| crystal | symmetry | functional | bulk modulus K [GPa] |
|---|---|---|---|
| monoclinic Sr₂CN₂ClBr | Cm | MACE-MPA-0 (machine-learned potential) | 42 |
| ScTa2Zn6 | P6/mmm | GGA-PBEsol | 135 |